Simulation summary

According to PBEsol, m-phase (P21/c) HfO$_{2}$ containing 12.5 at.% La on a cation basis and compensating V_O on 3.12% of the O sites, with La successively filling adjacent cation planes parallel to (001) of the polar phase (stress-free, Hf28La4O62 cell) (remark: not checked against measurements; the polar phase is strongly distorted) has an energy relative to the polar orthorhombic Pca2_1 phase of -5.0 meV per formula unit.